DFT results

* Mg2HfPt [F-43m]: DFT (r2SCAN) energy above the convex hull 71 meV/atom, E_coh 4.44 eV per atom, density ρ 9.90 g/cm³, DFT+SOC formation energy -0.574 eV per atom
* LaCo2Si [Cmcm]: DFT (r2SCAN) PDOS(E_F) of lanthanum 5d orbitals per eV per atom of La 0.44, PDOS(E_F) of lanthanum 4f orbitals per eV per atom of La 0.053, PDOS(E_F) of cobalt 3d orbitals per eV per atom of Co 0.51, PDOS(E_F) of silicon 3p orbitals per eV per atom of Si 0.30